Simulation summary

Crystal; Space group; Case; Functional; Result
(110)-oriented cubic antiperovskite Ca3PN surface; -; -; r2SCAN+rVV10; surface energy 0.96 J/m²
Sr4Ru3O12; Pmn21; (010) surface; r2SCAN meta-GGA; surface energy 0.60 J/m²
HfTaAs; Pnma; -; r2SCAN, from the Fermi surface; average plasma frequency 3.30 eV
LiVO3 (lithium metavanadate); P21/c; -; DD-r2SCANH; lowest direct band-to-band transition energy minus band gap in DD-r2SCANH 0.01 eV
Ag2IrO4; C2/m; -; r2SCAN meta-GGA; cell volume per atom 12.7 A^3/atom
ScNb3O9; P21/m; -; r2SCAN meta-GGA; ΔEf -3.06 eV/atom
In2V2O7; C2/m; -; an independent-particle absorption spectrum (r2SCAN, shifted to HSE06's gap); "Δn(ω→0) in the IPA 0.917; variation of the optical absorption onset with polarisation 0.24 eV; independent-particle refractive index in the long-wavelength limit 2.36; IPA optical dielectric constant 5.59; theoretical maximum solar cell efficiency for a film 50 nm thick 12.2 %; computed offset of the absorption edge above Eg 0.19 eV"
Nb2Sb24O41; P222; -; r2SCAN, of the electrons alone, at long wavelengths; "double refraction 0.053; refractive index 2.351"
(11-2)-oriented Fe13Si2 surface; P-1; -; r2SCAN meta-GGA; work function φ 4.76 eV
AgCdAlTe3; C222; -; an optimally tuned hybrid with spin-orbit coupling; computed bandgap energy 1.78 eV
SnTe2; I-42d; -; G0W0@r2SCAN (with r2SCAN's spin-orbit coupling added); "computed lowest direct energy gap at the G0W0 level including spin–orbit interaction 0.92 eV; computed G₀W₀+SOC gap difference Eg(direct) − Eg(fundamental) 0.30 eV"
ordered Mg0.8Cd0.2Te; R3m; -; r2SCAN meta-GGA; ΔEf -0.96 eV/atom
ordered In0.5Ga0.5Bi; P-4m2; -; r2SCAN+rVV10; "average interband ε2 from 800 to 2500 nm 43.1; average C_abs/V of a small sphere in water (λ = 700–1350 nm) 2.76 μm² per μm³; average C_abs/V of a small sphere in water (λ = 400–700 nm) 10.8 μm² per μm³"
W2Fe3Si; P63/mmc; -; r2SCAN meta-GGA; "density 12.33 g/cc; formation energy with respect to competing phases -8 meV/atom; cohesive energy of the solid 5.92 eV/atom; DOS at the Fermi level 0.51 per eV per atom"
Mn3Ru; Cmcm; -; r2SCAN+DMFT at 600 K with a fixed double counting, paramagnetic, with an assumed rate for phonons; "electrical resistivity at 600 K from dynamical mean-field theory 102 μΩ-cm; Seebeck coefficient S at T = 600 K from dynamical mean-field theory -1.5 uV/K"
(01-18)-oriented Ta4Ru surface; R-3m; -; r2SCAN meta-GGA; surface energy 2.96 J/m²